| Compound | Space group | System | Functional | Remark | Result |
|---|---|---|---|---|---|
| Au₂Sb | P6₃/mmc, hexagonal | (0001) slab, thickness t = 8.6 Å | LDA | - | near-Fermi-level density of states (DOS, window half-width ≈ 0.2 eV) 0.385 states/eV per atom |
| AlTi₄GeN₂ | P6̄m2, hexagonal | (112̄0) slab, thickness t = 7.4 Å | GGA-PBEsol | - | near-Fermi-level density of states (DOS, window half-width ≈ 0.2 eV) 0.595 states/eV per atom |
| Ga₆ZnMg₅ | Immm, orthorhombic | (001) slab, thickness t = 12.7 Å | HSE | doubtful | near-Fermi-level density of states (DOS, window half-width ≈ 0.2 eV) 0.300 states/eV per atom |
| AgNiPt₄ | P4/mmm, tetragonal | (110) slab, thickness t = 7.8 Å | LDA | - | near-Fermi-level density of states (DOS, window half-width ≈ 0.2 eV) 1.478 states/eV per atom; spin polarization near the Fermi level -22.16 %; maximum local spin moment 0.680 μB |
| Pu2Ni2Sn | P4/mbm | (100) surface, 3.5 Å film | LDA+SOC | not the ground state | near-Fermi-level density of states (DOS, window half-width ≈ 0.2 eV) 3.138 states/eV per atom; maximum local spin moment 4.781 μB; magnitude of the largest atomic orbital magnetic moment 2.909 μB |
| Zr₄AsN₂S | P6̄m2, hexagonal | - | r²SCAN | - | near-Fermi-level density of states (DOS, window half-width ≈ 0.2 eV) 0.380 states/eV per atom |
| SnCa₂Ba | Cmcm, orthorhombic | - | HSE03+SOC | - | near-Fermi-level density of states (DOS, window half-width ≈ 0.2 eV) 0.280 states/eV per atom |
| AlPt₂Ba₂ | R3̄m, rhombohedral | (101̄1) slab, thickness t = 15.0 Å | MS0 | doubtful: the cells may differ in a second way, such as a distortion that only some of them made, so their differences needn't come from the stated change | near-Fermi-level density of states (DOS, window half-width ≈ 0.2 eV) 0.631 states/eV per atom |
| AlInTe₂ | R3m, rhombohedral | - | BEEF-vdW | - | near-Fermi-level density of states (DOS, window half-width ≈ 0.2 eV) 0.203 states/eV per atom; mean Fermi velocity ⟨vF⟩ 5.510 10⁵ m/s |
| InSc₂S | R3m, rhombohedral | (112̄0) slab, thickness t = 3.5 Å | GGA-PBEsol | - | near-Fermi-level density of states (DOS, window half-width ≈ 0.2 eV) 1.081 states/eV per atom |
| Cu₇Ag₂ | I4/mmm, tetragonal | (101) slab, thickness t = 10.9 Å | HSE | - | near-Fermi-level density of states (DOS, window half-width ≈ 0.2 eV) 0.223 states/eV per atom |
| GaCo₂Fe | Fm3̄m, cubic | (110) slab, thickness t = 6.0 Å | GGA-PBEsol | - | near-Fermi-level density of states (DOS, window half-width ≈ 0.2 eV) 0.861 states/eV per atom; spin polarization near the Fermi level -40.39 %; maximum local spin moment 2.786 μB |
| Rh₂SrSiAs | I4mm, tetragonal | (100) slab, thickness t = 6.2 Å | r²SCAN | - | near-Fermi-level density of states (DOS, window half-width ≈ 0.2 eV) 0.488 states/eV per atom |
| Pd₂P | Cmc2₁, orthorhombic | (010) slab, thickness t = 8.3 Å | GGA-PBEsol | doubtful | near-Fermi-level density of states (DOS, window half-width ≈ 0.2 eV) 0.426 states/eV per atom |
| AlCu₄Sc₅ | - | (101) surface slab, thickness ≈ 13 Å, indexed as {510} in the underlying cubic cell, Pd substituted for the outermost Cu | HSE | - | near-Fermi-level density of states (DOS, window half-width ≈ 0.2 eV) 0.449 states/eV per atom; spin polarization near the Fermi level 5.99 %; maximum local spin moment 0.293 μB |
| Sc3NiGa3Ge2 | P-62m | (10-10) surface, 5.7 Å film | LDA | - | near-Fermi-level density of states (DOS, window half-width ≈ 0.2 eV) 0.393 states/eV per atom |
| ZnCuBa₂ | Amm2, orthorhombic | - | GGA-PBEsol | - | near-Fermi-level density of states (DOS, window half-width ≈ 0.2 eV) 0.807 states/eV per atom; mean Fermi velocity ⟨vF⟩ 3.462 10⁵ m/s; arithmetic mean of the Voigt and Reuss shear moduli 7.36 GPa; Young's modulus (Voigt–Reuss–Hill average) 19.50 GPa; Poisson's ratio (Hill) 0.325; speed of sound (longitudinal, polycrystalline) 2.327 km/s |
| La3Co | Pnma | (001) surface, 6.5 Å film | AM05 | - | near-Fermi-level density of states (DOS, window half-width ≈ 0.2 eV) 1.212 states/eV per atom |
| TiAu4 | I4/m | - | LDA | - | near-Fermi-level density of states (DOS, window half-width ≈ 0.2 eV) 0.714 states/eV per atom |
| Ca2Pd2Cu | Fdd2 | (100) surface, 9.6 Å film | EV93 | - | near-Fermi-level density of states (DOS, window half-width ≈ 0.2 eV) 0.374 states/eV per atom |
| Ru₂LaGeP | I4mm, tetragonal | - | r²SCAN | - | near-Fermi-level density of states (DOS, window half-width ≈ 0.2 eV) 0.422 states/eV per atom |
| AuRh₂La₂ | Cmmm, orthorhombic | (110) slab, thickness t = 11.4 Å | GGA-PBEsol | - | near-Fermi-level density of states (DOS, window half-width ≈ 0.2 eV) 0.589 states/eV per atom |
| SnInPd₃ | C2/m, monoclinic | - | GGA-PBEsol | - | near-Fermi-level density of states (DOS, window half-width ≈ 0.2 eV) 0.308 states/eV per atom; arithmetic mean of the Voigt and Reuss shear moduli 32.11 GPa; Young's modulus (Voigt–Reuss–Hill average) 89.56 GPa; Poisson's ratio (Hill) 0.395; speed of sound (longitudinal, polycrystalline) 4.111 km/s; S-wave velocity of the polycrystalline material 1.716 km/s |
| Cu₅Ta | P4/mmm, tetragonal | - | HSE | - | near-Fermi-level density of states (DOS, window half-width ≈ 0.2 eV) 0.403 states/eV per atom |
| SnAu₃Mg₂Sr₃ | Amm2, orthorhombic | (010) slab, thickness t = 6.7 Å | r²SCAN | - | near-Fermi-level density of states (DOS, window half-width ≈ 0.2 eV) 0.558 states/eV per atom |
| In₂AgAuNi | P3m1, trigonal | - | r²SCAN | - | near-Fermi-level density of states (DOS, window half-width ≈ 0.2 eV) 0.454 states/eV per atom |
| Ti2RuSi2 | P4/mbm | (100) surface, 9.2 Å film | GGA-PBEsol | - | near-Fermi-level density of states (DOS, window half-width ≈ 0.2 eV) 0.704 states/eV per atom |
| TlDy | Pm3̄m, cubic | - | HSEsol | - | near-Fermi-level density of states (DOS, window half-width ≈ 0.2 eV) 3.545 states/eV per atom; spin polarization near the Fermi level -84.65 %; maximum local spin moment 4.910 μB |
| ZnTa₈ | - | (110) surface slab, about 14 Å thick, with niobium in place of the outermost tantalum | GGA-PBEsol | - | near-Fermi-level density of states (DOS, window half-width ≈ 0.2 eV) 0.951 states/eV per atom |
| Pt₈Nb | I4/mmm, tetragonal | (001) slab, thickness t = 5.9 Å | r²SCAN | - | near-Fermi-level density of states (DOS, window half-width ≈ 0.2 eV) 0.897 states/eV per atom |
| Cu₅Pd₆Ta | Cmmm, orthorhombic | (010) slab, thickness t = 11.8 Å | HSE | - | near-Fermi-level density of states (DOS, window half-width ≈ 0.2 eV) 0.246 states/eV per atom |
| NbTa₄Ti₂ | P1̄, triclinic | (010) slab, thickness t = 18.3 Å | HSE | - | near-Fermi-level density of states (DOS, window half-width ≈ 0.2 eV) 0.972 states/eV per atom |